Computed values

Y2ScBN4 in Cm was studied in PBEsol, where its mean electron mass equals 1.10 m_e.
ordered In0.25Ga0.75Se in P3m1 was studied in r²SCAN, where its mean electron mass equals 0.13 m_e.
LiMgPdSn-type VMnCoAl was studied in rSCAN (remark: doubtful: the gap is so narrow that the bands may be inverted), where its mean electron mass equals 0.43 m_e.
Within PBEsol, MgZn4S4Se in R3m (+2.4% biaxial strain in the (0001) plane) is found to have a mean electron mass of 0.16 m_e.